Sr2CuAu3As4 (P-4m2) by r2SCAN meta-GGA -> electric field gradient (EFG) Vzz at strontium nuclei 1.26 ×10²¹ V/m², Sr-site field-gradient asymmetry parameter 0.02, absolute value of eQV_zz/h at the strontium nucleus 9.29 MHz, highest pure quadrupole resonance frequency of strontium 1.55 MHz, electric field gradient (EFG) Vzz at copper nuclei 0.07 ×10²¹ V/m², Cu-site field-gradient asymmetry parameter 0.00
SrNiUS4 (P21/m) by r2SCAN meta-GGA -> electric field gradient (EFG) Vzz at strontium nuclei 2.56 ×10²¹ V/m², Sr-site field-gradient asymmetry parameter 0.83, absolute value of eQV_zz/h at the strontium nucleus 18.9 MHz, highest pure quadrupole resonance frequency of strontium 2.96 MHz, electric field gradient (EFG) Vzz at nickel nuclei -7.42 ×10²¹ V/m², Ni-site field-gradient asymmetry parameter 0.24